Crystal, System, Theory, Remark, Initial-state O 1s binding-energy shift (relative to its element's mean in the defect-free film) [eV], Initial-state O 1s binding-energy shift (relative to the same atom without the defect) [eV]
amorphous InGaZnO4 cooled from the melt at 270 K/ps, "O atom (bonded to 1 In and 3 Zn; 3.60 Å from the defect) at interstitial H (charge -1; as H on metal; nearest metals Zn at 1.6 Å, Ga at 2.4 Å, Ga at 2.6 Å, Zn at 3.3 Å and Zn at 3.4 Å)", r²SCAN, "not checked against measurements; a learned potential made the glass; usually not the lowest form at this charge; includes a lasting rearrangement of the glass; without the cell's charged background, about 0.2 eV higher per unit of positive charge; with the core hole its sign may differ", -0.07, -0.02